Simulation summary

According to ωB97M-V/SMD//B3LYP-D4, Si(OH)F2–OSiH3 + H3O⁺(aq) (Si–O acid hydrolysis, SiO2 cluster model) (associative attack at 1 molar etchant, with 2 more water molecules included explicitly) (remark: this method missed its lab check; probably too high, as the hydronium must stay beside the bond) has a Gibbs free energy of the reactant complex relative to the separated reactants at 25 °C of 28.2 kJ/mol, a G(TS1) − G(separated reactants) for Si–O formation at 25 °C of 55.6 kJ/mol, a Gibbs free energy of the first intermediate (adduct) relative to the separated reactants at 25 °C of 50.5 kJ/mol, a Gibbs energy ΔG of transition state 2 (transfer of hydrogen) relative to the infinitely separated reactants at 25 °C of 76.6 kJ/mol, a relative free energy at 25 °C of the adduct formed as the second intermediate, with the sum of the isolated reactants set to zero of 70.9 kJ/mol and a free energy of the third activated complex (H transfer) relative to the sum of the individual reactant free energies at 25 °C of 74.3 kJ/mol.